First-principles data

When a top Hf atom (originally bonded to 6 F) carrying 1 OCH3 (the surface has 1 F fewer) on HfF4 surface with (-111) orientation (simulation cell with a 1.78 nm² cross-section parallel to the surface) is calculated with r2SCAN+rVV10, the atomic charge of Hf from Bader analysis is 2.82 e, the net Bader charge of all ligands is -0.54 e, the outward displacement of the Hf atom is 0.01 Å, the shortest Hf–surface bond length is 2.09 Å and the residual coordination number of the Hf atom to the surface is 4.

When a top Hf atom (originally bonded to 6 F; already out on the surface, 6.3 Å from its lattice site) carrying 1 CH3CN on fluorinated m-HfO2(-111), F areal density 18.3 × 10¹⁴ cm⁻² (on a reconstructed surface, cell area 1.31 nm²) is calculated with r2SCAN+rVV10 (remark: the surface has many rebuilt forms, and lower ones may exist; the surface is metastable, as it has a lower form), the atomic charge of Hf from Bader analysis is 2.86 e, the net Bader charge of all ligands is 0.12 e, the outward displacement of the Hf atom is -0.57 Å, the shortest Hf–surface bond length is 2.09 Å and the residual coordination number of the Hf atom to the surface is 4.